According to HSE06+BSE, a 2D sheet of SiSe2 (space group P-4m2) (2 layers) has a binding energy of the lowest direct exciton of 0.627 eV.